As2 Bi1 Sn1 (R3m) was studied in r²SCAN+rVV10, where its bare Drude plasma energy equals 4.83 eV, its minimum Drude plasma frequency over polarization directions equals 4.25 eV, its position of the lowest plasmon resonance equals 15.90 eV, its solar absorptivity of the opaque material equals 42 %, its luminous transmittance of a 10 nm thick film equals 16 % and its bandwidth of hyperbolic dispersion equals 0.00 eV. Pt4 Rh1 Ti1 (C2/m) was studied in r2SCAN, where its bare Drude plasma energy equals 4.74 eV, its minimum Drude plasma frequency over polarization directions equals 4.37 eV, its negative of the ratio of the real to the imaginary part of the permittivity at 633 nm equals 0.17, its solar absorptivity of the opaque material equals 30 %, its luminous transmittance of a 10 nm thick film equals 12 % and its bandwidth of hyperbolic dispersion equals 0.00 eV.